Task: estimate the r2SCAN+U+rVV10 result for Fe6O7 (space group No. 5).
Answer: volume 10.9 Å³ per atom

Q: What does r2SCAN give for NbTcTe (1 1 0) (space group No. 216)?
A: The work function is 3.83 eV.

Task: estimate the r2SCAN result for LaBiAl2O6 (space group Cmc21).
Answer: volume 11.0 Å³ per atom

Q: What does r2SCAN+rVV10 give for IrSnTe (space group No. 14)?
A: The shear modulus is 73 GPa and the Young's modulus is 181 GPa.

Task: estimate the r2SCAN result for GdMoO16Zr6 (space group No. 97).
Answer: net moment 0.00 μB per atom

Q: What does r2SCAN give for LuO(OH) (lutetium oxyhydroxide) (space group No. 87)?
A: The mean surface energy of the equilibrium shape is 0.46 J/m², the share of the equilibrium shape on its main form of face is 79 %, the flatness of the equilibrium shape is 1, the elongation of the equilibrium shape is 2.71, the sphericity of the equilibrium shape is 0.78 and the formation energy of a 5 nm particle is -2.705 eV per atom.

Task: estimate the HSE06 result for GeHfNi (space group No. 216).
Answer: calculated band gap 0.71 eV

Task: estimate the r2SCAN result for GaHf2 (space group No. 194).
Answer: energy of formation -0.37 eV per atom

Task: estimate the r2SCAN+U result for Bi3CuO6 (space group No. 10).
Answer: shear modulus 37 GPa and Young's modulus 97 GPa

Task: estimate the HSE06 result for S2Sc2Te (space group No. 166).
Answer: calculated least direct gap 2.26 eV and calculated band gap with spin-orbit coupling 1.54 eV

Task: estimate the G₀W₀@r2SCAN, before the exciton result for BPS4 (space group P21).
Answer: calculated band gap by G0W0, before the exciton 4.08 eV

Task: estimate the HSE06 result for BeO4Zn3 (space group No. 31).
Answer: calculated band gap 3.47 eV